Computed values

A neutral V_Mn center in half-Heusler MnPtSn was studied in r2SCAN with the RPA's correction, where its V_Mn formation energy (RPA-corrected) equals 2.00 eV.